We ran DFT-HSE06 on La2Pt2Au in P4/mbm (remark: doubtful: it includes the strain energy of another functional's geometry) and found that its formation energy is -1.1 eV/atom.

When ordered Hf<sub>1.5</sub>Zr<sub>0.5</sub>Pd in P4mm, no. 99 is calculated with DFT-r2SCAN, the a-axis length is 3.275 Å and the cell parameter along the c axis is 10.84 Å.

We ran v2-sregTM on Zr<sub>2</sub>Zn<sub>3</sub>(110) in Fdd2, no. 43 (7.7 Å film) and found that its electron work function is 3.4 eV.

We ran DFT-r2SCAN on Pd<sub>2</sub>PtSn<sub>2</sub>(100) in Cmc2<sub>1</sub>, no. 36 (8.6 Å film) and found that its nearest-neighbor distance averaged over all atoms is 2.672 Å, its distance between the top and bottom atomic planes of the slab is 6.700 Å and its minimum interatomic distance is 2.616 Å.